Task: estimate the PBE0-D3(BJ) result for the gas-phase reaction InH2(hmds) → InH2 + hmds (hmds: bis(trimethylsilyl)amido).
Answer: In-N distance to the leaving ligand in the reactant 2.057 Å, total Wiberg-Mayer bond order to the leaving ligand 0.85, relaxed force constant of the bond that breaks 241 N/m, Bader charge on the leaving ligand in the reactant -0.57 e and electronic dissociation energy to unrelaxed fragments 353 kJ/mol

Task: estimate the PBE0-D3(BJ) result for the gas-phase reaction InCl2(hmds) → InCl2 + hmds (hmds: bis(trimethylsilyl)amido).
Answer: In-N distance to the leaving ligand in the reactant 2.017 Å, total Wiberg-Mayer bond order to the leaving ligand 0.81, relaxed force constant of the bond that breaks 280 N/m, Bader charge on the leaving ligand in the reactant -0.47 e and electronic dissociation energy to unrelaxed fragments 324 kJ/mol

Task: estimate the PBE0-D3(BJ) result for the gas-phase reaction InCl(NH2)2 → InCl(NH2) + NH2.
Answer: In-N distance to the leaving ligand in the reactant 2.010 Å, total Wiberg-Mayer bond order to the leaving ligand 0.93, relaxed force constant of the bond that breaks 253 N/m, Bader charge on the leaving ligand in the reactant -0.49 e and electronic dissociation energy to unrelaxed fragments 300 kJ/mol

Q: What does PBE0-D3(BJ) give for the gas-phase reaction In(NMe2)(OH)2 → In(OH)2 + NMe2?
A: The In-N distance to the leaving ligand in the reactant is 1.988 Å, the total Wiberg-Mayer bond order to the leaving ligand is 0.92, the relaxed force constant of the bond that breaks is 328 N/m, the Bader charge on the leaving ligand in the reactant is -0.49 e and the electronic dissociation energy to unrelaxed fragments is 235 kJ/mol.

Task: estimate the PBE0-D3(BJ) result for the gas-phase reaction In(NEtMe) → In + NEtMe.
Answer: In-N distance to the leaving ligand in the reactant 2.100 Å, total Wiberg-Mayer bond order to the leaving ligand 0.95, relaxed force constant of the bond that breaks 213 N/m, Bader charge on the leaving ligand in the reactant -0.59 e and electronic dissociation energy to unrelaxed fragments 256 kJ/mol

Q: What does PBE0-D3(BJ) give for the gas-phase reaction In(guan)3 → In(guan)2 + guan (guan: N,N'-diisopropyl-2-dimethylamidoguanidinato)?
A: The In-N distance to the leaving ligand in the reactant is 2.263 Å, the total Wiberg-Mayer bond order to the leaving ligand is 0.85, the Bader charge on the leaving ligand in the reactant is -0.60 e and the electronic dissociation energy to unrelaxed fragments is 397 kJ/mol.